Calculated properties

compound, space group, system, functional, remark, result, lab value
FeReS4, "P2/m, monoclinic", -, DFT (PBE), -, density of states N(E) averaged over approximately E_F ± 0.2 eV 0.315 states/eV per atom, -
Ag2Cu4GaSn, "Amm2, orthorhombic", "(010) biaxial strain, ε_∥ = +2%, ε_⊥ = 0", WC, -, density of states N(E) averaged over approximately E_F ± 0.2 eV 0.272 states/eV per atom, -
Cl8Li6Zn, "Fm-3m, cubic", -, DFT-LDA, -, lowest zone-centre optic mode frequency (negative when imaginary) 102.4 cm⁻¹, -
Cs3YV2O8, P-3m1, -, r2SCAN meta-GGA, -, net magnetization 0.00 μB per atom, -
L12 MnZn3, -, -, r2SCAN meta-GGA, not the ground state, density of states N(E) averaged over approximately E_F ± 0.2 eV 0.477 states/eV per atom; mean Fermi speed 6.558 10⁵ m/s; spin polarization P close to the Fermi level -43.90 %; highest spin magnetic moment among all atomic sites 3.582 μ_B, "MnZn3 (α): ordered moment = 2.5 μB (for Mn, neutron diffraction)"
Cu2NiPt, "Cmmm, orthorhombic", -, EAM (force field), -, lowest zone-centre optic mode frequency (negative when imaginary) 96.20 cm⁻¹, -
Ge2Pt, "I4/mmm, tetragonal", -, r2SCAN meta-GGA, -, formation energy from the elements 0.13 eV per atom, -
CIn, "P63mc, hexagonal", same cell size and shape as InN, r2SCAN meta-GGA, -, lowest zone-centre optic mode frequency (negative when imaginary) 71.56 cm⁻¹, -
fcc Rh, -, -, DFT (PBEsol), -, density of states N(E) averaged over approximately E_F ± 0.2 eV 1.350 states/eV per atom; mean Fermi speed 5.913 10⁵ m/s, -
CoNi3Si8, "Cmmm, orthorhombic", uniaxially strained by -0.8% along [010], DFT (PBE), -, density of states N(E) averaged over approximately E_F ± 0.4 eV 0.195 states/eV per atom, -
C2SiSn, "P-4m2, tetragonal", "(001) biaxial strain, ε_∥ = +2.4%, ε_⊥ = 0", PBE0, -, theoretical lowest direct bandgap 3.403 eV, -
AsCa2CuO4, "P4/mmm, tetragonal", -, MACE-MPA-0 (machine-learned potential), -, bulk modulus K 99 GPa, -